First-principles data

Crystal, System, Functional, Remark, "ΔE_B(O 1s, initial state) with respect to the pristine-film O average [eV]", "ΔE_B(O 1s, initial state) with respect to the same site in the defect-free cell [eV]"
amorphous InGaZnO4 (cooled at 3 K/ps), "O atom (bonded to 2 In and 1 Ga; 2.96 Å from the defect) at an O vacancy holding two H (charge 0; as two H on metals; the missing O was bonded to 2 In and 1 Zn; nearest metals In at 2.0 Å, In at 2.1 Å, Zn at 2.2 Å, Ga at 2.9 Å and Zn at 3.3 Å)", DFT-r2SCAN, not checked against measurements; a learned potential made the glass; with the core hole its sign may differ, 0.14, 0.34